Relaxed structures from a DFT study of Sc on Ce's site in CeO2 (Fm-3m)

They can include metastable forms and reference structures, such as a clean host or a free molecule. Learned potentials proposed many of the starting structures, and made any amorphous part.

A periodic cell (Ce39O80Sc, net moment 1 μB), relaxed in HSE06:
120
Lattice="8.1564 -5.4376 -8.1564 -5.4376 -8.1564 -8.1564 -8.1564 8.1564 -5.4376" pbc="T T T"
O -4.079 -6.782 -20.374
Ce -2.72 -5.428 -19.018
O -1.363 -9.52 -17.68
O -4.103 -6.791 -17.66
O -1.375 -6.802 -17.667
O -6.799 -4.07 -17.676
O -4.066 -4.073 -17.667
Ce -8.181 -2.707 -16.352
Ce -0.003 -10.876 -16.314
Ce -2.721 -8.149 -16.314
Ce -5.464 -5.439 -16.317
Ce -2.713 -2.719 -16.318
O 1.356 -12.247 -14.961
O -1.361 -9.51 -14.96
O 1.359 -9.534 -14.955
O -4.077 -6.796 -14.951
O 1.362 -6.834 -14.966
O -6.974 -4.072 -14.959
O -4.181 -4.08 -14.954
O -1.439 -4.067 -14.955
O -6.749 -1.355 -14.962
O -3.99 -1.363 -14.959
O -1.184 -1.356 -14.955
O -1.357 -6.788 -14.941
O -9.488 -1.373 -14.944
Ce 2.717 -10.878 -13.602
Ce -0.002 -8.153 -13.602
Ce -2.737 -5.443 -13.595
Ce 0.025 -2.78 -13.584
Ce -5.457 -2.716 -13.585
Ce -8.147 0.003 -13.59
Ce -2.698 -0.006 -13.589
O 1.339 -1.348 -12.257
O -1.364 -9.527 -12.234
O 1.341 -9.519 -12.237
O 4.066 -9.515 -12.238
O -4.095 -6.8 -12.232
O -1.378 -6.81 -12.226
O 1.353 -6.798 -12.238
O 4.092 -6.797 -12.237
O -6.781 -4.086 -12.233
O -4.066 -4.079 -12.238
O -1.339 -4.093 -12.245
O 1.366 -4.071 -12.209
O -6.814 -1.366 -12.243
O -4.098 -1.362 -12.241
O -1.384 -1.375 -12.231
O -9.519 -1.344 -12.221
O -1.353 1.343 -12.241
O -12.239 1.364 -12.233
O -9.514 1.364 -12.235
O -6.792 1.356 -12.226
O -4.066 1.359 -12.237
Ce -2.72 -8.152 -10.872
Ce 2.728 -8.153 -10.883
Ce -5.446 -5.435 -10.882
Ce -0.001 -5.445 -10.871
Ce 5.435 -5.448 -10.873
Ce -8.153 -2.716 -10.873
Ce -2.724 -2.712 -10.879
Ce 2.714 -2.717 -10.868
Ce -5.438 0.021 -10.854
Ce -0.015 -0.006 -10.87
Ce -8.138 2.717 -10.861
Ce -2.739 2.712 -10.869
O -4.075 -6.812 -9.517
O -1.361 -6.807 -9.514
O 1.356 -6.794 -9.513
O 4.07 -6.803 -9.518
O 6.786 -6.793 -9.522
O -6.804 -4.07 -9.517
O -4.086 -4.081 -9.52
O -1.364 -4.084 -9.52
O 1.358 -4.075 -9.51
O 4.076 -4.083 -9.517
O -1.36 -1.362 -9.517
O 1.359 -1.355 -9.527
O -6.803 -1.341 -9.523
O -4.082 -1.346 -9.519
O -9.5 1.362 -9.513
O -6.765 1.403 -9.488
O -4.108 1.393 -9.512
O -1.383 1.364 -9.519
O -9.518 4.079 -9.514
O -6.777 4.067 -9.531
O -4.101 4.051 -9.526
Sc -5.419 2.749 -8.399
Ce -2.717 -5.439 -8.152
Ce 2.72 -5.437 -8.161
Ce 8.147 -5.437 -8.156
Ce -5.44 -2.723 -8.159
Ce -0.011 -2.716 -8.158
Ce -8.129 5.445 -8.198
Ce -8.139 0.018 -8.144
Ce -2.758 0.023 -8.146
O -6.531 3.995 -6.863
O -4.322 4.03 -6.854
O -4.078 -4.084 -6.8
O -1.361 -4.069 -6.8
O 1.359 -4.081 -6.802
O 4.073 -4.075 -6.804
O -4.089 -1.377 -6.805
O 1.348 -1.36 -6.803
O -1.372 -1.349 -6.79
O -4.07 1.321 -6.785
O -1.354 1.369 -6.8
O -6.806 6.769 -6.788
O -6.89 1.279 -6.738
Ce -5.447 0.014 -5.474
Ce -2.721 -2.718 -5.445
Ce 2.714 -2.735 -5.446
Ce -0.008 -0.001 -5.448
Ce -2.769 2.667 -5.44
Ce -5.439 5.476 -5.391
O -1.337 -1.373 -4.076
O 1.364 -1.36 -4.079
O -1.387 1.347 -4.091
O -4.092 1.367 -4.073
O -4.071 4.091 -4.096
O -1.358 1.365 -1.366

A periodic cell (Ce39O80Sc, charge -1), relaxed in HSE06:
120
Lattice="8.1564 -5.4376 -8.1564 -5.4376 -8.1564 -8.1564 -8.1564 8.1564 -5.4376" pbc="T T T"
O -4.086 -6.799 -20.393
O -1.36 -9.52 -17.678
O -4.083 -6.799 -17.672
O -1.362 -6.801 -17.68
O -6.806 -4.081 -17.672
O -4.081 -4.081 -17.674
Ce -0.002 -10.877 -16.311
Ce -2.715 -8.158 -16.31
Ce -5.44 -5.439 -16.315
Ce -8.19 -2.752 -16.314
Ce -2.719 -2.721 -16.316
O 1.357 -12.229 -14.955
O -1.354 -9.518 -14.958
O 1.361 -9.513 -14.959
O -4.082 -6.797 -14.956
O 1.361 -6.792 -14.959
O -6.805 -4.081 -14.958
O -4.078 -4.079 -14.957
O -1.354 -4.078 -14.96
O -9.521 -1.369 -14.959
O -6.798 -1.359 -14.951
O -4.076 -1.361 -14.959
O -1.351 -1.365 -14.959
O -1.362 -6.798 -14.949
Ce 2.713 -10.877 -13.596
Ce -0.001 -8.158 -13.597
Ce -2.715 -5.439 -13.597
Ce -5.444 -2.713 -13.592
Ce 0.033 -2.722 -13.631
Ce -8.158 -0.007 -13.591
Ce -2.716 -0.002 -13.592
Ce -0.008 2.711 -13.59
O -1.363 -9.526 -12.235
O 1.36 -9.518 -12.244
O 4.08 -9.52 -12.238
O -4.08 -6.802 -12.236
O -1.364 -6.805 -12.234
O 1.351 -6.799 -12.235
O 4.082 -6.801 -12.237
O -6.798 -4.074 -12.237
O -4.079 -4.081 -12.239
O -1.359 -4.088 -12.239
O 1.362 -4.078 -12.244
O -9.514 -1.365 -12.24
O -6.802 -1.358 -12.235
O -4.073 -1.361 -12.238
O -1.358 -1.359 -12.24
O 1.361 -1.365 -12.247
O -12.236 1.359 -12.236
O -9.518 1.351 -12.238
O -6.796 1.361 -12.229
O -4.083 1.362 -12.228
O -1.364 1.354 -12.234
Ce -2.723 -8.162 -10.875
Ce 2.712 -8.158 -10.883
Ce -5.445 -5.44 -10.884
Ce -0.001 -5.439 -10.883
Ce -8.158 -2.715 -10.883
Ce -2.714 -2.715 -10.884
Ce 2.718 -2.721 -10.879
Ce -10.872 -0.01 -10.883
Ce -0.006 -0.002 -10.883
Ce -5.438 0.032 -10.845
Ce -8.126 2.717 -10.846
Ce -2.754 2.718 -10.844
O -4.08 -6.803 -9.518
O -1.362 -6.802 -9.519
O 1.358 -6.797 -9.515
O 4.074 -6.799 -9.515
O 6.795 -6.799 -9.512
O -6.797 -4.076 -9.518
O -4.079 -4.077 -9.52
O -1.359 -4.081 -9.519
O 1.359 -4.079 -9.519
O 4.076 -4.081 -9.517
O -6.795 -1.352 -9.516
O -4.081 -1.351 -9.518
O -1.36 -1.361 -9.525
O 1.361 -1.361 -9.523
O -9.51 1.358 -9.517
O -6.78 1.378 -9.499
O -4.1 1.378 -9.499
O -1.37 1.362 -9.515
O -9.509 4.072 -9.516
O -6.779 4.057 -9.501
O -4.099 4.058 -9.499
Ce -2.715 -5.44 -8.154
Ce 2.717 -5.439 -8.158
Ce -5.436 -2.717 -8.162
Ce -0.007 -2.713 -8.154
Ce -8.126 0.029 -8.16
Ce -2.753 0.033 -8.16
Sc -5.441 2.718 -8.165
Ce -8.125 5.401 -8.158
O -4.08 -4.077 -6.801
O -1.361 -4.074 -6.8
O 1.36 -4.081 -6.793
O 4.074 -4.081 -6.792
O -4.082 -1.353 -6.803
O -1.363 -1.358 -6.796
O 1.353 -1.359 -6.801
O -6.782 1.373 -6.817
O -4.098 1.376 -6.817
O -1.369 1.361 -6.802
O -6.778 4.054 -6.821
O -4.096 4.059 -6.818
O -6.797 6.784 -6.801
Ce -5.438 0.03 -5.473
Ce -2.752 2.717 -5.472
Ce -5.44 5.401 -5.473
Ce 2.716 -2.752 -5.408
Ce -2.715 -2.715 -5.44
Ce -0.007 -0.007 -5.44
O -1.358 -1.365 -4.084
O 1.36 -1.37 -4.078
O -4.081 1.358 -4.088
O -1.36 1.351 -4.08
O -4.082 4.072 -4.089
Ce -2.715 -0.01 -2.727
O -1.362 1.359 -1.362
